First-principles data

formula; case; theory; remark; binding energy Eb of the carbon 1s level with respect to the vacuum level of the surface without adsorbates (calibrated to one measured line) [eV]
fluorine-terminated (101) surface of α-cristobalite SiO₂ with 4.9 F atoms/nm²; "C atom (bonded to 3 H and Al; one of 2 alike) of intact adsorbed AlMe2Cl, coverage 0.61 per nm²"; PBEsol ΔSCF on r²SCAN+rVV10 geometries; its lab check passed, but had no case like this; 289.16